Calculated properties

formula  symmetry  theory  calculated minimum direct energy gap [eV]  calculated Eg^SOC [eV]
F6 Na1 Pu1 Tl2  #12  r2SCAN meta-GGA  0.59  0.00